Calculated properties

thermal ALD of PtSi on Si-terminated PtSi(011) (axes b < a < c) from Pt(MeCp)(CH3)3, then SiH4, then H2, doses: 10 Pa for 2 s then 100 Pa for 10 s then 100 Pa for 10 s, with 5 s purges by a mean-field microkinetic model on r2SCAN+rVV10//rev-vdW-DF2 (worse than guessing on published processes) (remark: this model missed its lab check; growth from the precursor alone may be false; the model has no sink for the precursor's carbon, so any that stays limits growth; saturation is unsure, as dense layers rebuild the surface; no growth of PtSi; that may be false, as this functional puts deposition too far uphill) → net Pt GPC at 100 °C 0.00 atoms/nm², net Si GPC at 100 °C 0.00 atoms/nm², net Pt GPC at 200 °C 0.00 atoms/nm², net Si GPC at 200 °C 0.00 atoms/nm²